Calculated properties

Formula & Symmetry & Case & Theory & Result \\
\hline
lonsdaleite-type Sn & - & (0001) surface, slab thickness 7.7 Å, H-passivated & RPBE & E$_{vac}$ − E$_{CBM}$ 4.3 eV \\
AlBP$_2$ & No. 115 & - & GGA-PBEsol & highest Γ-point phonon frequency of the simulation cell 665.5 cm^-1 \\
Pt2GeSi & Pmn21 & (100) surface, 5.4 Å film & PBEsol+SOC & WF 4.8 eV \\
nickel palladium germanide (NiPdGe$_2$) & No. 31 & - & MACE-MPA-0 (machine-learned potential) & bulk modulus 119 GPa \\